{"formula": "monoclinic WGeSi", "sg": "Cm", "xc": "DFT-r2SCAN", "ΔEf [eV/atom]": -0.07}
{"formula": "monoclinic MoW₂SiGe₅", "sg": "C2", "xc": "DFT-PBE", "ΔEf [eV/atom]": 0.08}
{"formula": "rhombohedral AlScLa₂O₆", "sg": "R3̄", "xc": "DFT-PBE", "remark": "doubtful: it includes the strain energy of another functional's geometry", "ΔEf [eV/atom]": -3.40}
{"formula": "monoclinic GaAlIn₃As₅", "sg": "Cm", "xc": "PET-OMat-S+D3(BJ) (machine-learned potential)", "ΔEf [eV/atom]": -0.23}
{"formula": "monoclinic SnSi₂CGe₂", "sg": "Cm", "xc": "PET-OMAD-S (machine-learned potential)", "ΔEf [eV/atom]": 0.32}
{"formula": "tetragonal Th₄As₃PTe₄", "sg": "I4̄2m", "xc": "DFT-r2SCAN", "ΔEf [eV/atom]": -1.36}
{"formula": "monoclinic W₅S₆Se₄", "sg": "Cm", "xc": "PET-OMAD-S+D3(BJ) (machine-learned potential)", "ΔEf [eV/atom]": -0.84}
{"formula": "cubic SnPtS", "sg": "P2₁3", "xc": "DFT-PBEsol", "ΔEf [eV/atom]": -0.64}
{"formula": "monoclinic Ga₄In₂N₃As₃", "sg": "Cm", "xc": "PET-MAD-S 1.6 (machine-learned potential)", "ΔEf [eV/atom]": -0.09}
{"formula": "tetragonal TaP", "sg": "I4₁md", "xc": "DFT-PBEsol", "ΔEf [eV/atom]": -1.03}
{"formula": "monoclinic ZrHf₂S₂Se₄", "sg": "Cm", "xc": "rev-vdW-DF2", "remark": "doubtful: it includes the strain energy of another functional's geometry", "ΔEf [eV/atom]": -1.51}
{"formula": "orthorhombic SiSeS", "sg": "Ima2", "xc": "PET-MAD-S 1.6+D3(BJ) (machine-learned potential)", "ΔEf [eV/atom]": -0.66}